B-niobium(V) oxide in C2/c, substitutional Br impurity at the O site (Br$_\text{O}$), on the 4e site with 2 Nb neighbours at a mean 1.93 Å, with the pure elements as reservoirs | r2SCAN with HSE06 band edges (remark: not checked against measurements) | defect formation energy E^f for a mid-gap Fermi level 2.75 eV | most stable charge state with the Fermi level at midgap 1 e